Simulation summary

compound  symmetry  system  functional  result
Co2PdAl3  P4/mmm  -  mBEEF  density of states within about 0.2 eV of the Fermi level 0.264 states/eV per atom
Na5Ga2  R-3m  on the lattice of Na5Sn2  GGA-PBEsol  density of states within about 0.2 eV of the Fermi level 0.510 states/eV per atom
InAl3N3As  R3m  +0.75% biaxial strain in the (0001) plane  optB86b-vdW  density of states within about 0.2 eV of the Fermi level 0.123 states/eV per atom
BaCuAs  P63/mmc  -  r²SCAN  density of states within about 0.2 eV of the Fermi level 0.069 states/eV per atom
Pd3In  Pmm2  fixed Pd3Ag cell  GGA-PBEsol  density of states within about 0.2 eV of the Fermi level 0.591 states/eV per atom; mean Fermi velocity 4.527 10⁵ m/s; Drude plasma energy (mean over directions) 4.975 eV; resistivity times mean free path, ρλ (mean over directions) 10.75 10⁻¹⁶ Ω m²
Mg2ZnTe3  P-3m1  -  r²SCAN  density of states within about 0.2 eV of the Fermi level 0.125 states/eV per atom
Zn5Cu3  P4/mmm  -  LDA  density of states within about 0.2 eV of the Fermi level 0.225 states/eV per atom
phi-AgIn2  -  biaxial ε_∥ = -3%, (001) plane  LDA (VWN)  density of states within about 0.2 eV of the Fermi level 0.387 states/eV per atom
YFe2Ga2C  P4/mmm  -  optB88-vdW  density of states within about 0.2 eV of the Fermi level 0.643 states/eV per atom
NbWSiC3  P3m1  -  rev-vdW-DF2  density of states within about 0.2 eV of the Fermi level 0.445 states/eV per atom
body-centered cubic Mo  -  +1% uniaxial deformation along [110]  HLE17  density of states within about 0.2 eV of the Fermi level 0.743 states/eV per atom; mean Fermi velocity 7.597 10⁵ m/s
Hf2GaN  R3m  -  HSE06  density of states within about 0.2 eV of the Fermi level 0.291 states/eV per atom; mean Fermi velocity 6.008 10⁵ m/s
MoGeAs  P3212  -  r2SCAN+rVV10  density of states within about 0.2 eV of the Fermi level 0.656 states/eV per atom
Ta3Rh5  Cmmm  biaxial ε_∥ = +1.6%, (001) plane  r²SCAN  density of states within about 0.2 eV of the Fermi level 0.708 states/eV per atom; energy relative to the unstrained cell 6.418 meV/atom; mean in-plane stress, positive in tension 4.162 GPa
Si4C3Ge  P-43m  at a pressure of 6 GPa  LAK  density of states within about 0.2 eV of the Fermi level 0.119 states/eV per atom
SrAu4P2  R-3m  -  HSE06  density of states within about 0.2 eV of the Fermi level 0.120 states/eV per atom